Calculated properties

At the DFT (r2SCAN) level, Cu-doped Σ9 (114)[1-10] symmetric tilt grain boundary in bcc W (solute on the W site 1.3 Å away from the interface plane, boundary area of 0.85 nm² per solute atom) (remark: this method missed its lab check) shows an impurity segregation energy with respect to the substitutional position in bulk W (negative = attractive) of -0.80 eV.